First-principles data

In the lab, SnS2 (P-3m1) shows a smallest direct gap of 2.88 eV (CdI2 type, single crystal, forbidden direct transitions, optical absorption). According to r²SCAN, 1T-SnS2 has a theoretical Eg (direct) of 2.125 eV.